Computed values

Calculations on the (100) surface plane of Pd4S (palladium sulfide) (space group P-421c, #114) with r2SCAN meta-GGA yield a γ_surf of 1.2 J m⁻².
With r2SCAN meta-GGA, we obtain for Sc7O8 (scandium oxide) (space group Fm-3m, #225) a ρ of 4.28 g/cm^3, an E_compound − E_competing phases of 84 meV atom⁻¹, a cohesive energy (E_coh) of 6.74 eV per atom and a total density of states (TDOS) at EF of 0.31 per eV per atom.
Calculations on FeSbO4 (space group Cmmm, #65) with r2SCAN+U, with HSE06's ε∞ yield an ε(0) of 15.
With r2SCAN meta-GGA, we obtain for Mn5Fe2H13 (manganese iron hydride) (space group P-1, #2) a volume per atom of 7 Å³ per atom.